compound	space group	system	theory	substitution energy E<sub>sub</sub> [eV]
GaCu<sub>6</sub>Mn	Amm2	cobalt substituting for copper (Co<sub>Cu</sub>) (site 2 of 4), substituted fraction x = 1/24	r2SCAN	0.34